Simulation summary

underdense amorphous InGaZnO4 of density 4.75 g/cm³, O atom (neighbours Ga at 1.83 Å (which has 4 O), Ga at 1.87 Å (4 O), In at 2.36 Å (6 O)), defect-free, quenched sample 8, rearranged to a lower form, 1 eV broadening, energy scale calibrated to ZnO's measured peak by LAK with a full core hole on r2SCAN geometries (remark: such values missed their lab check; a learned potential made the glass) => oxygen K-edge photoabsorption onset (defined by σ reaching 0.25 Mb) 531.65 eV, intensity-weighted mean energy of the O K-edge absorption (528–548 eV) 538.38 eV, location of the 1st of 2 maxima in the O K-edge absorption cross-section 534.1 eV, O K-edge photoabsorption peak location (no. 2 of 2) 540.4 eV